DFT results

Calculations on CoSiF₆·6H₂O (space group P1̄) with r²SCAN+U+rVV10 yield an elastic constant (C24) of 0.9 GPa, an elastic constant (C25) of 0.8 GPa, an elastic constant (C26) of 2.3 GPa, an elastic constant (C34) of 2.7 GPa, an elastic constant (C35) of 3.4 GPa and an elastic constant (C36) of 0.1 GPa.
With r²SCAN+U+rVV10 shifted to the HSE06 gap, we obtain for Br₅ClRb₂W (space group Fmm2) a refractive index at 589 nm (along a) of 2.48, a refractive index at 589 nm (along b) of 2.04 and a refractive index at 589 nm (along c) of 2.30.